DFT results

## monoclinic Ag4Ti2SeSTe4 (Cm)
BEEF-vdW results
hole mass (harmonic mean over directions): 0.517 m_e

## orthorhombic Fr2TlIn3Cl6 (Amm2)
DFT-PBEsol results
hole mass (harmonic mean over directions): 0.640 m_e

## rhombohedral LaAlIn2O6 (R-3)
DFT-r2SCAN results
remark: doubtful
hole mass (harmonic mean over directions): 1.951 m_e

## trigonal K2PbSnBi2 (P3m1)
TASK results
hole mass (harmonic mean over directions): 0.304 m_e

## Sr2AuN (R3m)
WC results
remark: doubtful
hole mass (harmonic mean over directions): 2.712 m_e

## Pb4Ge2SeTe5 (P3m1)
DFT-PBEsol results
remark: doubtful
hole mass (harmonic mean over directions): 0.241 m_e

## monoclinic Pb2SnF8 (C2/m)
DFT-r2SCAN results
remark: doubtful
hole mass (harmonic mean over directions): 1.977 m_e

## tetragonal Cs3AgAuCl2Br3 (I4mm)
DFT-PBEsol results
hole mass (harmonic mean over directions): 2.077 m_e
highest zone-centre vibration of the computed cell: 190.0 cm⁻¹

## MgHfF6 (C2/m)
DFT-r2SCAN results
remark: doubtful
hole mass (harmonic mean over directions): 3.451 m_e

## orthorhombic Be2ZnSSe2 (Cmc21)
mBEEF results
hole mass (harmonic mean over directions): 0.572 m_e

## rhombohedral BiAlSb2S6 (R3m)
r²SCAN+D3(BJ)-ATM results
hole mass (harmonic mean over directions): 1.254 m_e

## monoclinic ScTaO4 (scandium tantalate) (C2/m)
BEEF-vdW results
hole mass (harmonic mean over directions): 7.542 m_e

## triclinic Cu2CdSiSeSTe2 (P1)
DFT-r2SCAN results
hole mass (harmonic mean over directions): 0.260 m_e
highest zone-centre vibration of the computed cell: 441.9 cm⁻¹
energy of mixing from Cu2CdSiS2Te2 and Cu2CdSiSe2Te2 in the C2 structure: 0.446 meV/atom

## cubic CsRbS (F-43m)
DFT-r2SCAN results
remark: doubtful
hole mass (harmonic mean over directions): 2.450 m_e

## monoclinic YAgSeS (Cm)
DFT-r2SCAN results
hole mass (harmonic mean over directions): 0.444 m_e
highest zone-centre vibration of the computed cell: 281.4 cm⁻¹
energy of mixing from YAgS2 and YAgSe2 in the C2/m structure: 7.705 meV/atom

## monoclinic BaSr3CaO5 (Cm)
DFT-r2SCAN results
remark: doubtful
hole mass (harmonic mean over directions): 0.928 m_e